Calculated properties

hexagonal AlCu₂Ti [P6₃/mmc, No. 194], (101̄0) facet, d_slab = 7.1 Å by HSE06 => calculated VBM–CBM gap 0.00 eV
monoclinic Bi₂Sb₄Se₄Te₅ [Cm, No. 8], atomically thin sheet, number of layers: 2 by PBEsol+D3(BJ) => calculated VBM–CBM gap 0.18 eV
trigonal Ga₂Cu₂LaMg [P3̄m1, No. 164], (112̄0) facet, d_slab = 8.5 Å by HISS => calculated VBM–CBM gap 0.00 eV
monoclinic TiHf₂Te₆ [C2/m, No. 12], atomically thin sheet, number of layers: 2 by HSE06+D3(BJ) => calculated VBM–CBM gap 0.00 eV